{"compound": "amorphous In-Zn oxide (In:Zn = 1:1)", "system": "O atom (bonded to 3 In and 1 Zn at 1.98 to 2.33 Å), defect-free, quenched sample 2", "method": "r2SCAN with semicore states", "remark": "such values missed their lab check; a learned potential made the glass", "¹⁷O NMR quadrupolar coupling parameter C_Q [MHz]": -2.59}